CsSrMnCrN4 in P21/m, #11 by r2SCAN => mass per unit volume 4.75 g/cm3, energy relative to competing phases 43 meV atom⁻¹, atomisation energy per atom 4.23 eV/atom
Mo4InB4 in Immm, (001) surface by r2SCAN => work function Φ 4.46 eV